HISS gives an O vacancy near the Al2O3/As-terminated In0.5Ga0.5As(001) interface (1.3 Å into the amorphous Al2O3 from interface 2, the lower As-terminated (001) face of In0.5Ga0.5As against Al2O3, at a site bonded to 3 Al) (remark: one site in one model; shallow levels aren't counted; includes a wider rearrangement of the stack; a lower structure may be missing) an equilibrium trap charge state with the Fermi level at Ev of In0.5Ga0.5As of 2 e and a favored charge state under n-type-limit conditions, EF = EC of In0.5Ga0.5As of 0.00 e.

TASK gives an As vacancy near the interface of pseudomorphic In0.5Ga0.5As on InP(001) (6.6 Å into the In0.5Ga0.5As from interface 1, at a site bonded to 2 Ga + 2 In) (remark: one site in one model; shallow levels aren't counted) an equilibrium trap charge state with the Fermi level at Ev of In0.5Ga0.5As of 1 e and a favored charge state under n-type-limit conditions, EF = EC of In0.5Ga0.5As of -1 e.